Computed values

crystal	case	theory	remark	result
vacancy on the Ge site near the interface of HfO2/SiO2 on Si0.5Ge0.5(001) pseudomorphic to Si	1.7 Å into the Si0.5Ge0.5 from interface 1, the upper (001) face of Si0.5Ge0.5 against SiO2, site bonded to 4 Si	TASK	one site in one model; one charge is only metastable; the defect moves or rebonds away from this site; includes a wider rearrangement of the stack; not converged with the cell's size; the same calculation in HSE06 missed its lab check	(+1/0) charge transition level above the VBM of Si0.5Ge0.5 -0.30 eV
near-interface Si vacancy, SiO2 on relaxed (001) Si0.5Ge0.5	8.9 Å deep in Si0.5Ge0.5 from interface 2, site coordinated by 2 Ge and 2 Si	HISS	one site in one model; not converged with the cell's size; the same calculation in HSE06 missed its lab check	(0/-1) charge transition level above the VBM of Si0.5Ge0.5 0.68 eV; (-1/-2) charge transition level above the VBM of Si0.5Ge0.5 0.79 eV